Computed values

Compound & Symmetry & Theory & Spin splitting of the valence band [meV] & Valence-band spin-splitting coefficient α [eV Å] & Conduction-band spin splitting [meV] & Spin-splitting parameter α of the conduction band [eV Å] \\
\hline
ilmenite sodium niobium oxide & - & r2SCAN with spin–orbit coupling & 0.00 & 0.00 & 0.00 & 0.00 \\
Zn₂BO₃Cl & R3̄c, No. 167 & r2SCAN with spin–orbit coupling & 0.00 & 0.00 & 0.00 & 0.00 \\
LaN & Pmmn & r2SCAN with spin–orbit coupling & 0.00 & 0.00 & 0.00 & 0.00 \\
Al₃Ba₃P₅ & R3̄c, No. 167 & r2SCAN with spin–orbit coupling & 0.00 & 0.00 & 0.00 & 0.00 \\
2H-molybdenum(IV) telluride & P6₃/mmc, No. 194 & r2SCAN with spin–orbit coupling & 0.00 & 0.00 & 0.00 & 0.00 \\
PbSr₆O₈ & Fm3̄m, No. 225 & r2SCAN with spin–orbit coupling & 0.00 & 0.00 & 0.00 & 0.00 \\
AcBa₂KS₄ & P2/m, No. 10 & r2SCAN with spin–orbit coupling & 0.00 & 0.00 & 0.00 & 0.00 \\
LiTlHgF6 & P-31c & r2SCAN with spin–orbit coupling & 0.00 & 0.00 & 0.00 & 0.00 \\